Calculated properties

[harmonic transition-state theory on optB88-vdW//rev-vdW-DF2] the reaction cyclo[CCCHCH(O)CHCH]* + O* → cyclo[CCCHCCH(O)CH]* + OH* on Ir(100) (remark: the same calculation in rev-vdW-DF2 missed its lab check on barriers): log10 of the forward rate constant in site⁻¹ s⁻¹ at 200 °C and unit coverages = -2.0, log10 of the forward rate constant in site⁻¹ s⁻¹ at 300 °C and unit coverages = 0.6, log10 of the forward rate constant in site⁻¹ s⁻¹ at 400 °C and unit coverages = 2.4, log10(k_rev/s⁻¹) at 300 °C, per site at unit coverages = 8.9
[HSE06 ΔSCF on r2SCAN geometries] amorphous oxide of In and Ga in the atomic ratio 1:2, Ga atom (neighbours O at 1.82, 1.95, 2.05 and 2.18 Å; H at 1.54 Å; nearest metal Ga at 2.74 Å; 1.54 Å from the defect) at an O vacancy holding one H (charge -1; as H on metal; the missing O was bonded to 1 In and 2 Ga; nearest metals Ga at 1.5 Å, In at 1.6 Å, Ga at 2.3 Å, Ga at 3.3 Å and In at 3.4 Å) (remark: not checked against measurements; a learned potential made the glass; metals trap two of the electrons, and in HSE06 such forms are almost never as stable as charge +1; without the cell's charged background, about 0.2 eV higher per unit of positive charge): ΔE_B(Ga 2p) with respect to the pristine-film Ga average = 0.08 eV
[harmonic transition-state theory on r2SCAN+rVV10//rev-vdW-DF2] the reaction AlF3* → AlF2* + F* on Al/Ru-terminated RuAl(110) (remark: the same calculation in rev-vdW-DF2 missed its lab check on barriers; the slab's lower magnetic state isn't used): decadic logarithm of the forward rate coefficient in s⁻¹ at 200 °C = 5.8, decadic logarithm of the forward rate coefficient in s⁻¹ at 300 °C = 7.1, decadic logarithm of the forward rate coefficient in s⁻¹ at 400 °C = 8.0, log10(k_rev/s⁻¹) at 300 °C, per site at unit coverages = 11.2, log10 γ at 300 °C, γ = reaction probability per gas-surface collision = 0.0
[r2SCAN+rVV10//rev-vdW-DF2] solid C2H9B3Cl2N4 (SMILES CN(C)B1NB(Cl)NB(Cl)N1), crystal of discrete molecules packed in P-1, 4 f.u. in the primitive cell (remark: the same calculation in rev-vdW-DF2 missed its lab check on differences between like compounds): electronic sublimation energy (no vibrational corrections) = 102.8 kJ/mol, heat of sublimation at 298 K = 97.3 kJ/mol
[LDA on r2SCAN+rVV10 geometries] a Wulff-shaped particle of θ (C2/m) Al2O3, bare, from bulk and surface energies alone (remark: the same calculation in r2SCAN+rVV10 missed its lab check): equivalent sphere diameter below which it is more stable than the α (corundum, R-3c) phase (at that phase's density) = 2.6 nm
[HSE] hexagonal La2O3, nitrogen-vacancy pair (N_O–V_O), charge 0, spin 1/2, on the O site with 6 La at a mean 2.73 Å and the O site with 4 La at a mean 2.39 Å, about Cs symmetry, nucleus: La with 6 O at 2.30 to 2.71 Å, 3.91 Å from the atom with the most spin, mean of 2 alike (remark: the isotropic part lacks core polarization): ¹³⁹La Fermi contact hyperfine coupling = 139 MHz, b(¹³⁹La) (A∥ = a_iso + 2b) = 23.0 MHz
[DD-PBE0 on HSE06 geometries] c-Si, gold-gallium pair (Au_Si–Ga_Si), charge +1, spin 1/2, about Cs symmetry, nucleus: Si with 4 Si at 2.36 Å, 3.78 Å from the atom with the most spin (remark: the isotropic part lacks core polarization): ²⁹Si Fermi contact term = -8.41 MHz, anisotropic ²⁹Si hyperfine constant b (A∥ = a + 2b) = -2.95 MHz
[r²SCAN] zinc-blende AlP, calcium replacing aluminum (Ca_Al): no. of unpaired e⁻ (charge +1) = 0.0, no. of unpaired e⁻ (charge 0) = 1, no. of unpaired e⁻ (charge -1) = 0.0